| formula | space group | system | functional | result |
|---|---|---|---|---|
| Co$_4$Mn$_2$GeSb | R-3m | - | LDA (VWN) | density of states N(E) averaged over approximately E$_F$ ± 0.2 eV 0.608 states/eV per atom; electron spin polarization in an energy window around E$_F$ -16.40 %; largest on-site spin moment 2.996 Bohr magnetons |
| CrHI | P6$_3$/mmc | - | PBEsol | density of states N(E) averaged over approximately E$_F$ ± 0.2 eV 0.248 states/eV per atom; electron spin polarization in an energy window around E$_F$ 100 %; largest on-site spin moment 3.771 Bohr magnetons |
| Zr$_2$Hf$_2$C$_3$N | R-3m | (0001) biaxial strain, ε = -2.4% | r2SCAN | density of states N(E) averaged over approximately E$_F$ ± 0.2 eV 0.164 states/eV per atom |
| Cd$_3$SeTe$_2$ | P-3m1 | - | PBEsol | density of states N(E) averaged over approximately E$_F$ ± 0.2 eV 0.346 states/eV per atom |